First-principles data

When Ge2 Pt2 Y1 (Cmme, no. 67) is calculated with optB88-vdW, the DOS within ~0.4 eV of EF is 0.509 states/eV per atom.
When the (110) surface plane of Al2 Ir1 Ru3 Ta2 (P4mm, no. 99) (film thickness 10.8 Å) is calculated with BLYP (remark: doubtful: it includes the strain energy of another functional's geometry), the surface energy σ is 1.39 J/m2.
We ran HSE06 on the (11-20) surface plane of Cl6 Na1 Tl2 Y1 (R-3, no. 148) (film thickness 11.3 Å) and found that its theoretical min. direct gap is 4.802 eV.
We ran HSE06 on the (001) surface plane of Cu1 Pd2 (I4/mmm, no. 139) (film thickness 11.0 Å) (remark: doubtful) and found that its DOS within ~0.2 eV of EF is 0.435 states/eV per atom.